Computed values

| Compound | Space group | Case | Theory | Remark | Result |
|---|---|---|---|---|---|
| Ga5Sb4As | R3m | - | PBE | - | E_f -0.19 eV atom⁻¹ |
| NaReS4 | I41/amd | - | PBEsol | - | me* 0.65 mₑ |
| Li2PbNAs | P4/mmm | under biaxial strain of +0.5% in the (001) plane | optB88-vdW | without LO-TO splitting | top zone-centre optical mode 523 cm⁻¹ |
| Li3PS4 (lithium thiophosphate) | I-42m | +2% strain applied along the [110] axis | PBEsol | - | lattice parameter a 5.602 Å; cell length c 9.801 Å; density 1.944 g cm⁻³; average nearest-neighbor distance ⟨dNN⟩ 2.196 Å; shortest P–X distance (X in the first shell) 2.054 Å; longest P bond length in the first coordination shell 2.056 Å |